When an ordered alloy with Ge on 1 of 8 Ga sites in GaN in P63mc (wurtzite structure, neutral Ga7GeN8 cell of symmetry P3m1) is calculated with GGA-PBEsol, the average lattice constant a (per host unit cell) is 3.203 Å and the average lattice parameter c referred to the host unit cell is 5.240 Å.
When CdTe (F-43m) with As replacing 3.12% of the Te atoms (4.5×10²⁰ cm⁻³) (periodic array of neutral dopants, at the undoped r2SCAN+rVV10 lattice, no spin-orbit coupling) is calculated with r²SCAN (remark: the same calculation in HSE06 missed its lab check), the shift of the absorption edge to higher energy is 0.178 eV, the hole optical effective mass is 0.624 m_0 and the intraband plasma frequency is 0.999 eV.